{"formula": "Nb2Se2S", "sg": "P21/m", "xc": "DFT (r2SCAN)", "Vzz(S) [×10²¹ V/m²]": 2.16, "EFG asymmetry parameter η at the S site": 0.39, "magnitude of CQ(S) [MHz]": 3.62, "max. NQR freq. (S) [MHz]": 1.86}
{"formula": "Zr4PdZn", "sg": "P4/mmm", "xc": "DFT (r2SCAN)", "Vzz(Pd) [×10²¹ V/m²]": -6.88, "EFG asymmetry parameter η at the Pd site": 0.00, "magnitude of CQ(Pd) [MHz]": 110, "max. NQR freq. (Pd) [MHz]": 32.9, "Vzz(Zn) [×10²¹ V/m²]": -1.22, "EFG asymmetry parameter η at the Zn site": 0.00}
{"formula": "AgGaSiO4", "sg": "I-4", "xc": "DFT (r2SCAN)", "Vzz(Ag) [×10²¹ V/m²]": 6.58, "EFG asymmetry parameter η at the Ag site": 0.00, "Vzz(Ga) [×10²¹ V/m²]": 1.38, "EFG asymmetry parameter η at the Ga site": 0.00, "magnitude of CQ(Ga) [MHz]": 5.71, "max. NQR freq. (Ga) [MHz]": 2.85}
{"formula": "Y3BiO3", "sg": "C2/m", "xc": "DFT (r2SCAN)", "Vzz(Bi) [×10²¹ V/m²]": 8.57, "EFG asymmetry parameter η at the Bi site": 0.53, "magnitude of CQ(Bi) [MHz]": 87.5, "max. NQR freq. (Bi) [MHz]": 14.2}
{"formula": "PtCu4Ga", "sg": "P-3m1", "xc": "DFT (r2SCAN)", "Vzz(Ga) [×10²¹ V/m²]": -7.77, "EFG asymmetry parameter η at the Ga site": 0.00, "magnitude of CQ(Ga) [MHz]": 32.1, "max. NQR freq. (Ga) [MHz]": 16.1}
{"formula": "Cs2Dy2US6", "sg": "C2/m", "xc": "r²SCAN+rVV10", "Vzz(Cs) [×10²¹ V/m²]": -13.3, "EFG asymmetry parameter η at the Cs site": 0.04, "magnitude of CQ(Cs) [MHz]": 1.11, "max. NQR freq. (Cs) [MHz]": 0.237}
{"formula": "SrPtZn2Sn", "sg": "Imm2", "xc": "DFT (r2SCAN)", "Vzz(Sr) [×10²¹ V/m²]": 4.69, "EFG asymmetry parameter η at the Sr site": 0.00, "magnitude of CQ(Sr) [MHz]": 34.6, "max. NQR freq. (Sr) [MHz]": 5.76, "Vzz(Sn) [×10²¹ V/m²]": -8.36, "EFG asymmetry parameter η at the Sn site": 0.69}
{"formula": "AgAl3As2Se2", "sg": "P-4m2", "xc": "DFT (r2SCAN)", "Vzz(Se) [×10²¹ V/m²]": -16.4, "EFG asymmetry parameter η at the Se site": 0.57}
{"formula": "NbAu2", "sg": "P6/mmm", "xc": "DFT (r2SCAN)", "Vzz(Nb) [×10²¹ V/m²]": -3.93, "EFG asymmetry parameter η at the Nb site": 0.00, "magnitude of CQ(Nb) [MHz]": 30.4, "max. NQR freq. (Nb) [MHz]": 5.07}
{"formula": "C14H26N2O8", "sg": "C2", "xc": "r²SCAN+rVV10", "Vzz(N) [×10²¹ V/m²]": 2.49, "EFG asymmetry parameter η at the N site": 0.30, "magnitude of CQ(N) [MHz]": 1.23, "max. NQR freq. (N) [MHz]": 1.01}
{"formula": "BaZnGe", "sg": "P63/mmc", "xc": "DFT (r2SCAN)", "Vzz(Zn) [×10²¹ V/m²]": 10.6, "EFG asymmetry parameter η at the Zn site": 0.00, "magnitude of CQ(Zn) [MHz]": 31.4, "max. NQR freq. (Zn) [MHz]": 9.42, "Vzz(Ge) [×10²¹ V/m²]": -3.13, "EFG asymmetry parameter η at the Ge site": 0.00}
{"formula": "Fr2NaYF6", "sg": "Fm-3m", "xc": "DFT (r2SCAN)", "Vzz(Fr) [×10²¹ V/m²]": 0.00, "Vzz(Na) [×10²¹ V/m²]": 0.00, "Vzz(Y) [×10²¹ V/m²]": 0.00, "Vzz(F) [×10²¹ V/m²]": 1.46, "EFG asymmetry parameter η at the F site": 0.00}
{"formula": "PdAg", "sg": "I41/amd", "xc": "DFT (r2SCAN)", "Vzz(Pd) [×10²¹ V/m²]": -1.16, "EFG asymmetry parameter η at the Pd site": 0.00, "magnitude of CQ(Pd) [MHz]": 18.6, "max. NQR freq. (Pd) [MHz]": 5.57, "Vzz(Ag) [×10²¹ V/m²]": 1.17, "EFG asymmetry parameter η at the Ag site": 0.00}
{"formula": "Cu2NiSnS4 (copper nickel tin sulfide)", "sg": "C2", "xc": "DFT (r2SCAN)", "Vzz(Cu) [×10²¹ V/m²]": -1.50, "EFG asymmetry parameter η at the Cu site": 0.51, "magnitude of CQ(Cu) [MHz]": 7.96, "max. NQR freq. (Cu) [MHz]": 4.15, "Vzz(Ni) [×10²¹ V/m²]": 6.41, "EFG asymmetry parameter η at the Ni site": 0.44}
{"formula": "CaNiSi2", "sg": "R-3m", "xc": "DFT (r2SCAN)", "Vzz(Ca) [×10²¹ V/m²]": 0.82, "EFG asymmetry parameter η at the Ca site": 0.00, "magnitude of CQ(Ca) [MHz]": 0.811, "max. NQR freq. (Ca) [MHz]": 0.174, "Vzz(Ni) [×10²¹ V/m²]": -0.61, "EFG asymmetry parameter η at the Ni site": 0.00}
{"formula": "Zn2NiV3O8", "sg": "C2", "xc": "r²SCAN+U", "Vzz(Zn) [×10²¹ V/m²]": 1.27, "EFG asymmetry parameter η at the Zn site": 0.29, "magnitude of CQ(Zn) [MHz]": 3.74, "max. NQR freq. (Zn) [MHz]": 1.10, "Vzz(Ni) [×10²¹ V/m²]": -1.16, "EFG asymmetry parameter η at the Ni site": 0.19}
{"formula": "BiScO3", "sg": "R3c", "xc": "DFT (r2SCAN)", "Vzz(Bi) [×10²¹ V/m²]": -38.3, "EFG asymmetry parameter η at the Bi site": 0.00, "magnitude of CQ(Bi) [MHz]": 391, "max. NQR freq. (Bi) [MHz]": 65.1, "Vzz(Sc) [×10²¹ V/m²]": 2.31, "EFG asymmetry parameter η at the Sc site": 0.00}
{"formula": "Ag2PbTiF8", "sg": "P2/m", "xc": "DFT (r2SCAN)", "Vzz(Ag) [×10²¹ V/m²]": 10.4, "EFG asymmetry parameter η at the Ag site": 0.05, "Vzz(Pb) [×10²¹ V/m²]": -22.8, "EFG asymmetry parameter η at the Pb site": 0.23, "Vzz(Ti) [×10²¹ V/m²]": 4.27, "EFG asymmetry parameter η at the Ti site": 0.57}
{"formula": "Sr2Ag2Sn3", "sg": "Cmcm", "xc": "DFT (r2SCAN)", "Vzz(Ag) [×10²¹ V/m²]": -2.71, "EFG asymmetry parameter η at the Ag site": 0.37}
{"formula": "LaCoAl", "sg": "P21/c", "xc": "DFT (r2SCAN)", "Vzz(La) [×10²¹ V/m²]": 20.4, "EFG asymmetry parameter η at the La site": 0.23, "magnitude of CQ(La) [MHz]": 102, "max. NQR freq. (La) [MHz]": 21.7, "Vzz(Co) [×10²¹ V/m²]": 11.0, "EFG asymmetry parameter η at the Co site": 0.20}
{"formula": "Sc5SiS5", "sg": "C2/m", "xc": "DFT (r2SCAN)", "Vzz(Si) [×10²¹ V/m²]": -0.44, "EFG asymmetry parameter η at the Si site": 0.99}
{"formula": "CsHg3Br7", "sg": "C2/m", "xc": "r²SCAN+rVV10", "Vzz(Cs) [×10²¹ V/m²]": -11.2, "EFG asymmetry parameter η at the Cs site": 0.02, "magnitude of CQ(Cs) [MHz]": 0.925, "max. NQR freq. (Cs) [MHz]": 0.198}
{"formula": "La2ScHfAs4", "sg": "P2/m", "xc": "DFT (r2SCAN)", "Vzz(Sc) [×10²¹ V/m²]": 0.40, "EFG asymmetry parameter η at the Sc site": 0.71, "magnitude of CQ(Sc) [MHz]": 2.14, "max. NQR freq. (Sc) [MHz]": 0.434, "Vzz(Hf) [×10²¹ V/m²]": 2.82, "EFG asymmetry parameter η at the Hf site": 0.79}
{"formula": "Ca2Ru2As2N", "sg": "C2/m", "xc": "DFT (r2SCAN)", "Vzz(Ca) [×10²¹ V/m²]": 1.05, "EFG asymmetry parameter η at the Ca site": 0.64, "magnitude of CQ(Ca) [MHz]": 1.04, "max. NQR freq. (Ca) [MHz]": 0.212, "Vzz(Ru) [×10²¹ V/m²]": 2.85, "EFG asymmetry parameter η at the Ru site": 0.47}